DFT results

Q: What does PBE+D3(BJ) give for Nb2Mo2SSe7 [P3m1] (-0.8% uniaxial strain along [1-100])?
A: The calculated band gap is 0.0 eV.

Task: estimate the PET-OMat-S (machine-learned potential) result for Ti2NbAl5 [No. 25].
Answer: lowest optical phonon at the zone centre (negative if imaginary) 161.1 cm⁻¹

Q: What does LDA give for BeGa2P2S [No. 187]?
A: The density of states within about 0.2 eV of the Fermi level is 0.203 states/eV per atom.

Task: estimate the SevenNet-0 (machine-learned potential) result for MoTiTe4 [No. 123] (-0.75% equibiaxial strain in (001)).
Answer: volume 25 Å³/atom

Task: estimate the GGA-PBE result for Er2Mn3Ge5 [No. 72].
Answer: formation energy -0.4 eV/atom

Task: estimate the r²SCAN result for PbMoS2Se2 [No. 8].
Answer: density of states within about 0.2 eV of the Fermi level 0.390 states/eV per atom

Q: What does RPBE give for HfNbCl6 [No. 225]?
A: The calculated band gap is 0.0 eV.

Task: estimate the GGA-PBEsol result for Cu2FeSiTe4 [No. 42] (+0.8% equibiaxial strain in (001)).
Answer: longest distance from Cu to its first shell of neighbours 2.535 Å and strain normal to the (001) plane -0.953 %

Task: estimate the GGA-PBE result for Pb5Ge2Si5 [No. 156].
Answer: volume 28 Å³/atom

Q: What does MACE-MPA-0 (machine-learned potential) give for TiCrC2 [R-3m]?
A: The volume is 9 Å³/atom.

Q: What does revTPSS give for ordered Sn2.5Ge0.5C2 [No. 160] (at a pressure of 5 GPa)?
A: The density of states within about 0.2 eV of the Fermi level is 0.165 states/eV per atom.

Task: estimate the GGA-PBEsol result for Sc3Ta3Al2N2 [Amm2] (+3% uniaxial strain along [100]).
Answer: density of states within about 0.2 eV of the Fermi level 0.650 states/eV per atom, energy relative to the unstrained cell 8.345 meV/atom and uniaxial stress, positive in tension 5.509 GPa

Q: What does LDA give for Ga2AlSb3 [P3m1]?
A: The elastic constant C33 is 110.4 GPa and the elastic constant C44 is 28.28 GPa.

Q: What does LDA give for CoAl2 [No. 65]?
A: The elastic Debye temperature is 519.2 K.

Task: estimate the GGA-PBE result for ferroelectric LN (-1.5% strain along the [11-20] axis, no transverse cell relaxation).
Answer: mean distance to the nearest neighbour 1.914 Å, shortest distance from Li to its first shell of neighbours 2.042 Å and longest distance from Li to its first shell of neighbours 2.274 Å

Task: estimate the r²SCAN result for InAlPAs [Pm].
Answer: hole mass (harmonic mean over directions) 0.241 m_e

Q: What does optB88-vdW give for TaN (tantalum mononitride) [No. 186] (remark: doubtful)?
A: The mean Fermi velocity is 2.924 10⁵ m/s.

Task: estimate the MACE-MPA-0 (machine-learned potential) result for LaGdO2Te [No. 156].
Answer: elastic constant C44 52.05 GPa, Poisson's ratio (Hill average) 0.289, longitudinal speed of sound in a polycrystal 4.489 km/s, transverse speed of sound in a polycrystal 2.446 km/s and elastic Debye temperature 293.1 K

Task: estimate the rev-vdW-DF2 result for TaSi4C3Ge2 [No. 160].
Answer: density 5.555 g/cm³, mean distance to the nearest neighbour 2.087 Å, lattice constant a 3.035 Å, lattice constant c 53.35 Å and mean distance from the Ta site to its first shell of neighbours 2.102 Å

Task: estimate the GGA-PBEsol result for AgCuAl [No. 156] (at a pressure of 9 GPa) (remark: without LO-TO splitting).
Answer: highest zone-center phonon 334 cm-1

Task: estimate the revPBE+D3(BJ) result for AgIn [No. 123] (+1.2% equibiaxial strain in (001)).
Answer: density of states within about 0.2 eV of the Fermi level 0.342 states/eV per atom, mean Fermi velocity 11.64 10⁵ m/s, energy relative to the unstrained cell 1.598 meV/atom and mean in-plane stress, positive in tension 1.133 GPa

Q: What does GGA-PBEsol give for Sn3STe2 [No. 164] (+2% uniaxial strain parallel to [0001]) (remark: without LO-TO splitting)?
A: The highest zone-center phonon is 177 cm-1.

Q: What does MACE-MPA-0 (machine-learned potential) give for Pt3NiGeSi3 [No. 6] (+1.6% equibiaxial strain in (001))?
A: The volume is 15 Å³/atom.

Task: estimate the optB88-vdW result for siderite (FeCO3) [R-3c] (remark: not the ground state).
Answer: magnetic moment 0.0 μB/atom